{"compound": "amorphous 55.1SiO2–19.8Al2O3–25.1GeO2 (mol%)", "method": "r²SCAN+rVV10", "remark": "a learned potential made the glass", "density [g/cm³]": 2.781, "Young's modulus [GPa]": 65.932, "mean coordination of the cations": 4.089, "mean bond length [Å]": 1.697, "formation energy [eV/atom]": -2.720}
{"compound": "a-Ge21As13Se66", "method": "a learned potential", "density [g/cm³]": 4.003, "number density [atoms/nm³]": 31.265, "mean coordination": 2.559}